DFT results

r2SCAN+D4 gives InGaSe$_2$ (space group Pmma) a directionally averaged hole effective mass (harmonic mean) of 0.306 m₀.

DFT-r2SCAN predicts that Li$_2$TaO$_3$ (space group C2/m) has a directionally averaged hole effective mass (harmonic mean) of 1.659 m₀.

PBEsol+U predicts that K$_2$LiAg$_3$V$_2$O$_8$ (space group P-4) (remark: doubtful) has a directionally averaged hole effective mass (harmonic mean) of 1.816 m₀.

r2SCAN+D3(BJ) predicts that Ag$_2$SiSTe$_2$ (space group Cmc2$_1$) has a directionally averaged hole effective mass (harmonic mean) of 0.691 m₀ and a median of the optical transition energies of 4.022 eV.

TASK gives MgLi2SiSeS3 (space group Cm) (remark: doubtful) a directionally averaged hole effective mass (harmonic mean) of 1.466 m₀.

DFT-r2SCAN predicts that Cs$_3$VO$_2$S$_2$ (space group Imm2) (remark: doubtful: it relaxed to a cell whose proportions differ from the given one's by over 8%) has a directionally averaged hole effective mass (harmonic mean) of 1.969 m₀.

DFT-r2SCAN predicts that SiGe$_3$C$_6$ (space group Cm) has a directionally averaged hole effective mass (harmonic mean) of 0.323 m₀ and an energy of mixing ΔE$_{mix}$ (reference states: Si$_2$C$_3$ and Ge$_2$C$_3$, both in space group Cm) of 7.884 meV atom⁻¹.

r2SCAN+D3(BJ) gives a sheet of In2S3 (space group Cmc21) (1 layer) (remark: doubtful) a directionally averaged hole effective mass (harmonic mean) of 1.517 m₀.

DFT-r2SCAN gives Rb$_2$GeClI$_2$Br (space group Immm) a directionally averaged hole effective mass (harmonic mean) of 0.211 m₀, a G$_{VRH}$ of 8.05 GPa, a Young's modulus (Voigt–Reuss–Hill average) of 20.86 GPa, a Poisson's ratio ν$_H$ in the Hill approximation of 0.296, a longitudinal sound speed in the polycrystalline material of 2.695 km/s and a transverse acoustic velocity v$_T$ in polycrystalline form of 1.450 km/s.

DFT-r2SCAN predicts that IrBiS (space group Pca2$_1$) has a directionally averaged hole effective mass (harmonic mean) of 0.478 m₀.

DFT (LDA) gives Ba$_2$PbBr$_3$I$_3$ (space group P-62m) a directionally averaged hole effective mass (harmonic mean) of 0.721 m₀.

HISS+SOC predicts that CsRbAg$_6$S$_4$ (space group C2/m) has a directionally averaged hole effective mass (harmonic mean) of 0.656 m₀.

DFT-PBEsol gives Ga4AlP3Sb2 (space group Cm) (remark: doubtful) a directionally averaged hole effective mass (harmonic mean) of 0.149 m₀.

DFT-PBEsol predicts that BaGa$_2$O$_4$ (space group P6$_3$22) (remark: doubtful) has a directionally averaged hole effective mass (harmonic mean) of 0.929 m₀.

r2SCAN+SOC predicts that WMo$_4$Se$_{10}$ (space group Cm) has a directionally averaged hole effective mass (harmonic mean) of 0.867 m₀.

DFT-HSE06 predicts that Li$_2$SrPH (space group Cmcm) has a directionally averaged hole effective mass (harmonic mean) of 0.440 m₀.